Simulation summary

Calculations on monoclinic Ti₄V₂Sn₃C₃ (C2/c, No. 15) with r²SCAN yield a volume of 14.4 Å3/atom.

With r2SCAN+rVV10, we obtain for Rb4AuHBr2 (P2/m) an effective mass of holes in the b direction of 4.2 m0 and a hole effective mass mh* at 17° from [001] of 32 m0.

With r²SCAN, we obtain for tetragonal La₈Sn₅Te (I-4, No. 82) a net spin magnetisation including spin-orbit coupling of 1.68 μB per formula unit.

Calculations on tetragonal ScIn₄ (I4/m, No. 87) with r²SCAN yield a mean Bader atomic volume of scandium of 13.8 Å3 and a mean Bader atomic volume of indium of 26.4 Å3.

Calculations on orthorhombic Na₂MgPo₂ (Ibam, No. 72) with r2SCAN+rVV10 yield a modulus of the magnesium nuclear quadrupole coupling e²Qq/h of 1.86 MHz, a highest nuclear quadrupole resonance frequency of magnesium of 0.542 MHz, a principal component of the electric field gradient at the polonium site of 22.8 ×10²¹ V/m² and a quadrupole asymmetry parameter for polonium of 0.99.

Calculations on trigonal FrP₃O₈ (P-3, No. 147) with r²SCAN yield a mean Bader atomic volume of francium of 41.5 Å3, a mean Bader atomic volume of phosphorus of 2.7 Å3 and a mean Bader atomic volume of oxygen of 14.5 Å3.

Calculations on tetragonal Zr₂CoNiSb₂ (I-42d, No. 122) with HSE06 yield a calculated band gap with SOC of 0.00 eV.

Calculations on monoclinic Mg₈In₂Bi (C2/m, No. 12) with r²SCAN yield a mean Bader atomic volume of magnesium of 12.8 Å3, a mean Bader atomic volume of indium of 49.2 Å3 and a mean Bader atomic volume of bismuth of 54.6 Å3.

With r2SCAN+rVV10, we obtain for monoclinic Ag₄Cl₆F (C2, No. 5) a volume of 23.3 Å3/atom.

Calculations on orthorhombic Sc₃Ni₃Zn₈ (Immm, No. 71) with r²SCAN yield a minimum Ni–Zn interatomic distance of 2.38 Å, a dNN(Zn–Zn) of 2.44 Å, a minimum Sc–Ni interatomic distance of 2.68 Å and a minimum Sc–Zn interatomic distance of 2.85 Å.

With r2SCAN+rVV10, we obtain for trigonal Nb₃Te₄Se₂ (P3m1, No. 156) an absolute value of the spin moment μS at the Nb site (SOC included) of 0.52 μB.

With r²SCAN, we obtain for Pt2Cu3Zn3 (Pmmm) a real part of the relative permittivity at 633 nm of -11 and an Im(ε) at 633 nm of 12.

With r²SCAN, we obtain for tetragonal YSc₄Rh₅ (P4/mmm, No. 123) a principal component of the electric field gradient at the yttrium site of -3.44 ×10²¹ V/m² and a quadrupole asymmetry parameter for yttrium of 0.00.

With r²SCAN, we obtain for tetragonal Mg₃₀NiFeO₃₂ (P4/mmm, No. 123) a magnetic ordering temperature in the mean-field approximation of 207 K, a Weiss temperature of -151 K and an energy span of the magnon dispersion of 59 meV.

With r²SCAN, we obtain for orthorhombic Y₂IrPtGa₄ (Amm2, No. 38) a minimum Ir–Ga interatomic distance of 2.59 Å, a dNN(Ga–Ga) of 2.60 Å, a minimum Pt–Ga interatomic distance of 2.61 Å, a minimum Y–Ir interatomic distance of 2.92 Å and a minimum Y–Pt interatomic distance of 2.92 Å.

Calculations on tetragonal MgAg₆Al (P4/mmm, No. 123) with r²SCAN yield a K0 of 99 GPa.